Calculated properties

## MoCoGa in F-43m
MACE-MPA-0 (machine-learned potential) results
remark: without LO-TO splitting
highest phonon wavenumber at q = 0 (without LO–TO splitting): 203 cm-1

## V3Rh7 in C2/m
SevenNet-l3i5 (machine-learned potential) results
remark: doubtful: it relaxed to a cell whose proportions differ from the given one's by over 8%; without LO-TO splitting
highest phonon wavenumber at q = 0 (without LO–TO splitting): 240 cm-1